Computed values

transition-state theory on RPBE//r²SCAN+rVV10 predicts that the etch step (*Si)2(*SiH)SiH + HF(g) → (*Si)2SiHF + *SiH2 (HF breaking the Si-Si dimer bond) on mono-H-terminated Si(100)-(2×1) (one H bonded to each dimer atom) (1.18 nm² cell) (remark: r2SCAN+rVV10 missed its lab check on barriers) has a log10 of the reaction rate per free site (s⁻¹) from the gas at 1 Torr and 25 °C of -22.0, a log10 of the reaction rate per free site (s⁻¹) from the gas at 1 Torr and 250 °C of -11.1 and a log10 of the reaction rate per free site (s⁻¹) from the gas at 1 Torr and 600 °C of -5.2.
transition-state theory on ωB97M-V//r²SCAN+rVV10 predicts that the reaction C2H2(g) → C2H2* (addition to dangling bonds; one C atom bonds to the bare site) at a bare Si atom at a step's edge on 4H-SiC(000-1) with single-bilayer steps and hydrogen passivation everywhere but the reaction site (a neighbouring Si bears H, 2.62 nm² cell) (remark: r2SCAN+rVV10 missed its lab check on barriers; a lower path may exist) has a log10 of the reaction rate per free site in s⁻¹ from the gas at 1 Torr and 1100 °C of 4.2, a log10 of the reaction rate per free site in s⁻¹ from the gas at 1 Torr and 1350 °C of 4.3 and a log10 of the reaction rate per free site in s⁻¹ from the gas at 1 Torr and 1600 °C of 4.3.
transition-state theory on HSE06-D3(BJ)//r²SCAN+rVV10 predicts that the reaction InCH3(g) + H* → InH(CH3)* (insertion in a surface bond) at a surface P atom on H-covered In0.5Ga0.5P(001)-2×2 (one H on each dimer, 1.28 nm² cell) (remark: not checked against measurements; one random arrangement of the alloy) has a log10 of the reaction rate per free site in s⁻¹ from the gas at 1 Torr and 400 °C of 3.0, a log10 of the reaction rate per free site in s⁻¹ from the gas at 1 Torr and 550 °C of 2.9, a log10 of the reaction rate per free site in s⁻¹ from the gas at 1 Torr and 700 °C of 2.9, a log10 of the rate constant in s⁻¹ from the adsorbed state at 400 °C of 6.2, a log10 of the rate constant in s⁻¹ from the adsorbed state at 550 °C of 7.4 and a log10 of the rate constant in s⁻¹ from the adsorbed state at 700 °C of 8.1.
transition-state theory on HSE06-D3(BJ)//r²SCAN+rVV10 gives the reaction Ge2H6(g) → GeH3* + GeH3* (dissociative adsorption) at two neighbouring rebonded atoms at a step's foot (bare Ge and bare Ge) on otherwise H-covered Si(001)-(2×1) with SB steps (rebonded) (4.73 nm² cell) (remark: r2SCAN+rVV10 missed its lab check on barriers) a log10 of the reaction rate per free site in s⁻¹ from the gas at 1 Torr and 400 °C of 2.3, a log10 of the reaction rate per free site in s⁻¹ from the gas at 1 Torr and 600 °C of 2.2, a log10 of the reaction rate per free site in s⁻¹ from the gas at 1 Torr and 800 °C of 2.1, a log10 of the reaction rate per free site in s⁻¹ from the gas at 1 Torr and 1000 °C of 2.1, a log10 of the rate constant in s⁻¹ from the adsorbed state at 400 °C of 8.2 and a log10 of the rate constant in s⁻¹ from the adsorbed state at 600 °C of 9.1.
transition-state theory on rev-vdW-DF2//r²SCAN+rVV10 gives the reaction SiHCl3(g) → SiCl3* + H* (dissociative adsorption) at two bonded surface atoms (bare Ge and bare Ge) on otherwise H-covered Ge(110) (1.36 nm² cell) (remark: r2SCAN+rVV10 missed its lab check on barriers) a log10 of the reaction rate per free site in s⁻¹ from the gas at 1 Torr and 300 °C of -4.9, a log10 of the reaction rate per free site in s⁻¹ from the gas at 1 Torr and 400 °C of -4.0, a log10 of the reaction rate per free site in s⁻¹ from the gas at 1 Torr and 500 °C of -3.3, a log10 of the rate constant in s⁻¹ from the adsorbed state at 300 °C of 3.4, a log10 of the rate constant in s⁻¹ from the adsorbed state at 400 °C of 4.7 and a log10 of the rate constant in s⁻¹ from the adsorbed state at 500 °C of 5.6.
transition-state theory on r²SCAN+rVV10 predicts that the ligand transfer F* + B(CH3)3 → CH3* + BF(CH3)2, which hands CH3 to a top Hf atom (originally bonded to 6 F) on (100)-oriented HfF4 surface (1.52 nm² cell) (remark: this method missed its lab check on barriers; the products lie above the transition state) has a log10 of the reaction rate per free site (s⁻¹) from the gas at 1 Torr and 150 °C of -1.8, a log10 of the reaction rate per free site (s⁻¹) from the gas at 1 Torr and 250 °C of -1.6, a log10 of the reaction rate per free site (s⁻¹) from the gas at 1 Torr and 350 °C of -1.4, a log10 of the rate constant (s⁻¹) from the adsorbed state at 150 °C of 5.7, a log10 of the rate constant (s⁻¹) from the adsorbed state at 250 °C of 6.6 and a log10 of the rate constant (s⁻¹) from the adsorbed state at 350 °C of 7.3.
transition-state theory on RPBE//r²SCAN+rVV10 predicts that the ligand transfer F* + Si(CH3)4 → CH3* + SiF(CH3)3, which hands CH3 to a top Zr atom (originally bonded to 5 F and 3 O) on F-terminated m-ZrO2(-111) (18.0 F nm⁻²) (1.33 nm² cell) (remark: r2SCAN+rVV10 missed its lab check on barriers; a higher saddle may lie on the way; a lower path may exist; other bonds change too; the products lie above the transition state; the starting site has a lower form; the surface is metastable, as it has a lower form) has a log10 of the reaction rate per free site (s⁻¹) from the gas at 1 Torr and 150 °C of -34.5, a log10 of the reaction rate per free site (s⁻¹) from the gas at 1 Torr and 250 °C of -27.8 and a log10 of the reaction rate per free site (s⁻¹) from the gas at 1 Torr and 350 °C of -23.3.
transition-state theory on r²SCAN+rVV10 gives the etch step (*O)2Si(CH3)2 + HF(g) → (*O)2SiF(CH3) + CH4(g) (HF replacing CH3) on a-SiO2 with 4.1 Si-CH3 groups/nm² (at the Si that starts bonded to O at 1.64, O at 1.65, C at 1.84 and C at 1.85 Å, whose 1.84 Å bond breaks, 1.45 nm² cell) (remark: this method missed its lab check on barriers; may include the release of crowding strain; one patch of a glass that a learned potential made; one site of one small amorphous model) a log10 of the reaction rate per free site in s⁻¹ from the gas phase at 1 Torr and 25 °C of -20.0, a log10 of the reaction rate per free site in s⁻¹ from the gas phase at 1 Torr and 250 °C of -10.4, a log10 of the reaction rate per free site in s⁻¹ from the gas phase at 1 Torr and 600 °C of -5.2, a log10 of the rate constant in s⁻¹ for reaction from the adsorbed state at 25 °C of -17.2, a log10 of the rate constant in s⁻¹ for reaction from the adsorbed state at 250 °C of -4.9 and a log10 of the rate constant in s⁻¹ for reaction from the adsorbed state at 600 °C of 1.7.
transition-state theory on RPBE//r²SCAN+rVV10 predicts that the etch step HF(g) → F (on 1 Ir) + H (on 1 Ir) (HF breaking its H-F bond) on clean Ir(111) (1.02 nm² cell) (remark: not checked against measurements) has a log10 of the reaction rate per free site (s⁻¹) from the gas at 1 Torr and 25 °C of -8.9, a log10 of the reaction rate per free site (s⁻¹) from the gas at 1 Torr and 250 °C of -3.8 and a log10 of the reaction rate per free site (s⁻¹) from the gas at 1 Torr and 600 °C of -1.0.
transition-state theory on r²SCAN+rVV10 predicts that the reaction O-SiH2I* + H2O → O-SiH2(OH)* + HI (co-reactant's ligand exchange; following O-H* + SiH2I2 → O-SiH2I* + HI; the grafted Si is bonded to one O of the surface) on amorphous InGaZnO4 with an areal OH density of 6.9 groups/nm² (1.16 nm² cell) (remark: this method missed its lab check on barriers; a higher saddle may lie on the way; a lower path may exist; one patch of a glass that a learned potential made; the products lie above the transition state) has a log10 of the reaction rate per free site in s⁻¹ from the gas at 1 Torr and 200 °C of 1.4, a log10 of the reaction rate per free site in s⁻¹ from the gas at 1 Torr and 300 °C of 1.3, a log10 of the reaction rate per free site in s⁻¹ from the gas at 1 Torr and 400 °C of 1.2, a log10 of the rate constant in s⁻¹ from an intermediate at 100 °C of 0.7, a log10 of the rate constant in s⁻¹ from an intermediate at 200 °C of 3.4 and a log10 of the rate constant in s⁻¹ from an intermediate at 300 °C of 5.1.
transition-state theory on ωB97M-V//r²SCAN+rVV10 predicts that the reaction Ga(CH3)3(g) → Ga(CH3)2* + CH3* (dissociative adsorption; Ga(CH3)2 goes to the As atom and CH3 to the In atom) at two bonded surface atoms (bare In and bare As) on bare InAs(110) (1.57 nm² cell) (remark: r2SCAN+rVV10 missed its lab check on barriers) has a log10 of the reaction rate per free site in s⁻¹ from the gas at 1 Torr and 400 °C of 3.8, a log10 of the reaction rate per free site in s⁻¹ from the gas at 1 Torr and 550 °C of 3.1, a log10 of the reaction rate per free site in s⁻¹ from the gas at 1 Torr and 700 °C of 2.6, a log10 of the rate constant in s⁻¹ from the adsorbed state at 400 °C of 9.8, a log10 of the rate constant in s⁻¹ from the adsorbed state at 550 °C of 10.3 and a log10 of the rate constant in s⁻¹ from the adsorbed state at 700 °C of 10.7.
transition-state theory on r²SCAN+rVV10 gives the reaction SiH4(g) → SiH3* + H* (dissociative adsorption; SiH3 goes to the P atom and H to the In atom) at the two atoms of one dimer (bare In and bare P) on clean InP(001) with the (2×4) mixed-dimer reconstruction (2.77 nm² cell) (remark: this method missed its lab check on barriers) a log10 of the reaction rate per free site in s⁻¹ from the gas at 1 Torr and 400 °C of -1.4, a log10 of the reaction rate per free site in s⁻¹ from the gas at 1 Torr and 550 °C of -0.6, a log10 of the reaction rate per free site in s⁻¹ from the gas at 1 Torr and 700 °C of 0.0 and a log10 of the rate constant in s⁻¹ from the adsorbed state at 400 °C of 6.2.
transition-state theory on HSE06-D3(BJ)//r²SCAN+rVV10 predicts that the reaction AsH3(g) + CH3* → AsH2* + CH4(g) (exchange with a surface group; the molecule's H atom bonds to the surface group's C atom, and the rest of the molecule stays on the surface) at a surface Ga atom on otherwise clean GaAs(111)A-2×2 (a neighbouring As bears H, 1.66 nm² cell) (remark: not checked against measurements) has a log10 of the reaction rate per free site in s⁻¹ from the gas at 1 Torr and 400 °C of -1.0, a log10 of the reaction rate per free site in s⁻¹ from the gas at 1 Torr and 550 °C of -0.4, a log10 of the reaction rate per free site in s⁻¹ from the gas at 1 Torr and 700 °C of 0.1, a log10 of the rate constant in s⁻¹ from the adsorbed state at 400 °C of 4.5, a log10 of the rate constant in s⁻¹ from the adsorbed state at 550 °C of 5.8 and a log10 of the rate constant in s⁻¹ from the adsorbed state at 700 °C of 6.7.
transition-state theory on r²SCAN+rVV10 gives the ligand transfer F* + SiCl2(CH3)2 → Cl* + SiFCl(CH3)2, which hands Cl to a top Sc atom (originally bonded to 5 F) on (100) ScF3 at the fivefold site (1.62 nm² cell) (remark: this method missed its lab check on barriers) a log10 of the reaction rate per free site (s⁻¹) from the gas at 1 Torr and 150 °C of 2.0, a log10 of the reaction rate per free site (s⁻¹) from the gas at 1 Torr and 250 °C of 1.4, a log10 of the reaction rate per free site (s⁻¹) from the gas at 1 Torr and 350 °C of 1.0, a log10 of the rate constant (s⁻¹) from the adsorbed state at 150 °C of 3.5, a log10 of the rate constant (s⁻¹) from the adsorbed state at 250 °C of 5.0 and a log10 of the rate constant (s⁻¹) from the adsorbed state at 350 °C of 5.9.
transition-state theory on rev-vdW-DF2//r²SCAN+rVV10 predicts that the reaction Si2H6(g) → Si2H5* + H* (dissociative adsorption; Si2H5 goes to the Si atom and H to the As atom) at the two atoms of one dimer (bare Si and bare As) on clean Si(001)-(2×1) surface (2.36 nm² cell) (remark: r2SCAN+rVV10 missed its lab check on barriers; a lower path may exist) has a log10 of the reaction rate per free site in s⁻¹ from the gas at 1 Torr and 400 °C of -1.1, a log10 of the reaction rate per free site in s⁻¹ from the gas at 1 Torr and 600 °C of -0.3, a log10 of the reaction rate per free site in s⁻¹ from the gas at 1 Torr and 800 °C of 0.2, a log10 of the reaction rate per free site in s⁻¹ from the gas at 1 Torr and 1000 °C of 0.6, a log10 of the rate constant in s⁻¹ from the adsorbed state at 400 °C of 5.3 and a log10 of the rate constant in s⁻¹ from the adsorbed state at 600 °C of 6.9.
transition-state theory on r²SCAN+rVV10 gives the ligand transfer F* + BCl3 → Cl* + BFCl2, which hands Cl to a top Sn atom (originally bonded to 6 F) on (001)-oriented SnF4 surface (1.65 nm² cell) (remark: this method missed its lab check on barriers) a log10 of the reaction rate per free site (s⁻¹) from the gas at 1 Torr and 150 °C of -2.3, a log10 of the reaction rate per free site (s⁻¹) from the gas at 1 Torr and 250 °C of -1.7, a log10 of the reaction rate per free site (s⁻¹) from the gas at 1 Torr and 350 °C of -1.3, a log10 of the rate constant (s⁻¹) from the adsorbed state at 150 °C of 5.6, a log10 of the rate constant (s⁻¹) from the adsorbed state at 250 °C of 6.7 and a log10 of the rate constant (s⁻¹) from the adsorbed state at 350 °C of 7.4.
transition-state theory on ωB97M-V//r²SCAN+rVV10 with a CCSD(T) cluster correction predicts that the etch step (*N)Si(OH)3 + HF(g) → *NH + SiF(OH)3(g) (HF breaking the last Si-N back bond; once the site has reacted with 2 H2O) on β-Si3N4(0001) passivated by 6.0 NH2 and 6.0 NH per nm² (1.50 nm² cell) (remark: r2SCAN+rVV10 missed its lab check on barriers; a higher saddle may lie on the way; a lower path may exist) has a log10 of the reaction rate per free site (s⁻¹) from the gas at 1 Torr and 250 °C of -4.0, a log10 of the reaction rate per free site (s⁻¹) from the gas at 1 Torr and 600 °C of -1.4, a log10 of the rate constant (s⁻¹) from the adsorbed state at 25 °C of -10.0, a log10 of the rate constant (s⁻¹) from the adsorbed state at 250 °C of -0.1 and a log10 of the rate constant (s⁻¹) from the adsorbed state at 600 °C of 5.1.
transition-state theory on HSE06-D3(BJ)//r²SCAN+rVV10 gives the ligand transfer F* + HI → I* + HF, which hands I to a top Zn atom (originally bonded to 4 F and 1 O) on fluorinated (10-10) facet of wurtzite-phase ZnO carrying 11.9 F per square nanometre (1.34 nm² cell) (remark: r2SCAN+rVV10 missed its lab check on barriers; the surface is metastable, as it has a lower form) a log10 of the reaction rate per free site (s⁻¹) from the gas at 1 Torr and 250 °C of 4.6, a log10 of the reaction rate per free site (s⁻¹) from the gas at 1 Torr and 350 °C of 4.2, a log10 of the rate constant (s⁻¹) from the adsorbed state at 150 °C of 11.3, a log10 of the rate constant (s⁻¹) from the adsorbed state at 250 °C of 11.4 and a log10 of the rate constant (s⁻¹) from the adsorbed state at 350 °C of 11.5.